compound, symmetry, case, method, remark, highest-frequency Γ mode without LO–TO splitting [cm-1]
Ga2AlN3, P3m1, +0.8% uniaxial strain along [0001], GGA-PBEsol, without LO-TO splitting, 737